compound & symmetry & system & method & remark & result \\
\hline
SnCo$_{2}$U$_{2}$ & P4/mbm & (100)-oriented surface, 10.8 Å thick layer & LDA & - & calculated band gap E$_{g}$ 0.0 eV \\
Pt$_{9}$TaHf$_{2}$ & P4/mmm & neutral Hf monovacancy, calculated in a cell of 24 atoms & r2SCAN+SOC & - & N(E) within ~0.4 eV of E$_{F}$ 0.390 states/eV per atom \\
Y3Ni2Si2 & Immm & (100) surface, 6.0 Å film & HSE & - & calculated band gap E$_{g}$ 0.0 eV \\
Al$_{3}$In$_{3}$As$_{4}$Sb$_{2}$ & Cm & - & vdW-DF3-opt1 & - & calculated HOMO-LUMO gap 0.044 eV \\
Rb4AuICl2 & P2/m & S substituting for Cl (site 2 of 2), 1 in 8 & RS-DDH & - & calculated HOMO-LUMO gap 2.830 eV; total spin moment per cell 1 μ_B; largest atomic spin magnetic moment 0.890 μ_B \\
NiYGe$_{2}$ & Cmcm & (001)-oriented surface, 6.2 Å thick layer & GGA-PBEsol & - & surface energy σ 1.3 J/m^2 \\
AlGaNP & Pmc2$_{1}$ & C substitutional on N, substitution level 1/8 & GGA-PBEsol & - & substitutional energy 2.6 eV \\
NbKO$_{3}$ & Pm & La substitutional on Nb, substitution level 1/6 & AM05 & doubtful: it includes the strain energy of another functional's geometry & substitutional energy 4.1 eV \\
W4STe7 & P3m1 & - & r2SCAN+rVV10 & - & cell parameter a 3.487 Å; c 28.03 Å \\
FeTi$_{3}$N & Cmcm & - & r²SCAN & - & heat of formation -0.9 eV/atom \\
As2Se3 & C2/m & Au substituting for As (6-fold site), 1 in 12 & r2SCAN+rVV10 & - & cell parameter a 13.56 Å; b-axis lattice constant 3.774 Å; c 9.739 Å; average of the 6 shortest interatomic distances from the doping site 2.726 Å; atomic volume change ΔΩ/Ω$_{0}$ 2.763 % \\
MnRb$_{2}$F$_{5}$ & P4/mmm & Ti substitutional on Mn, substitution level 1/4 & PBEsol+SOC & doubtful: the moment doesn't fit the electron count, so bands are partly filled on this k-mesh & total spin moment per cell 4.805 μ_B; largest atomic spin magnetic moment 4.301 μ_B; largest orbital moment magnitude on any atom 0.096 μ_B \\